Fe<sub>6</sub>CoNi<sub>5</sub> [P2/m]; PET-OMat-S (machine-learned potential); softest optical mode frequency at q = 0 (negative if unstable): 101.4 1/cm
C6H8Al2O4 [P-1]; rVV10; softest optical mode frequency at q = 0 (negative if unstable): 109.0 1/cm
CdZnSe<sub>2</sub> [P3m1], -2.4% (0001) biaxial strain; PET-OMat-S+D3(BJ) (machine-learned potential); softest optical mode frequency at q = 0 (negative if unstable): 35.57 1/cm
CoNi12Ag3 [P4/mmm]; PET-OMat-S (machine-learned potential); softest optical mode frequency at q = 0 (negative if unstable): 69.59 1/cm